Computed values

crystal  symmetry  measured  theory  shear modulus [GPa]  Young's modulus [GPa]  Poisson ratio  density [g/cm³]  hydrostatic bulk modulus [GPa]  universal anisotropy index
PtS  P4₂/mmc, no. 131  density 10.04 g/cm³ (cooperite, tetragonal)  r2SCAN  35.7  99.0  0.39  10.1  136  2.9
Al₄NiRhY₂  Amm2, no. 38  -  r2SCAN  53.1  135  0.27  5.07  93.9  0.70
CaPd₂Y  Fm3̄m, no. 225  -  r2SCAN  30.7  81.6  0.33  6.67  79.3  0.03
In₃La₄Si  Pmm2, no. 25  -  r2SCAN  28.5  72.4  0.27  6.13  52.7  0.67
TaAuZn2  P4/mmm  -  r2SCAN  55.6  149  0.34  13.5  153  1.3
Bi₂Pd₃Pt  Immm, no. 71  -  r2SCAN  21.7  61.6  0.42  13.4  121  0.91
CaIn₅  Immm, no. 71  -  r2SCAN  10.3  28.7  0.39  6.51  43.1  3.5
Ti3Ga2Al3  Pmmm  -  r2SCAN  84.6  205  0.21  4.85  119  0.18
BaSrTiO4  I4mm  -  r2SCAN  65.3  166  0.27  5.52  121  0.31
Fe3Co  Immm  -  r2SCAN  101  259  0.28  8.17  192  0.50
CaNiRh  Imma, no. 74  -  r2SCAN  53.1  138  0.30  6.86  114  0.20
SrNb3Se6  P63/mcm  -  r²SCAN+rVV10  34.7  86.8  0.25  5.64  56.2  0.61